DFT results

At the HSE06 + transition-state theory with r2SCAN prefactors level, interstitial H in a-InGaZnO4 at a reduced density of 4.75 g/cm³ (168-atom model no. 8) (remark: a learned potential made the glass; the activation energy is too high, to judge by measurements) shows a log10 of the defect diffusion coefficient in cm²/s at 100 °C, with the Fermi level at the CBM and trapping at charge -1 of -26.4, a log10 of the defect diffusion coefficient in cm²/s at 200 °C, with the Fermi level at the CBM and trapping at charge -1 of -21.3, a log10 of the defect diffusion coefficient in cm²/s at 300 °C, with the Fermi level at the CBM and trapping at charge -1 of -17.9 and a log10 of the defect diffusion coefficient in cm²/s at 400 °C, with the Fermi level at the CBM and trapping at charge -1 of -15.6.